DFT results

compound & symmetry & case & method & remark & result \\
\hline
purple plague (AuAl2) & Fm-3m, cubic & Zr_Al, 1 in 32 & HSE06 & doubtful & density of states within about 0.4 eV of the Fermi energy 0.286 states/eV per atom \\
Mn4CrSe8 & R-3m, rhombohedral & V_Se⁰ (3-fold site), 26-atom cell & BEEF-vdW & - & density of states within about 0.4 eV of the Fermi energy 0.593 states/eV per atom; DOS spin polarization near EF -16.79 %; total magnetic moment per cell 35.28 μ_B; maximum site-projected spin moment 3.999 μ_B \\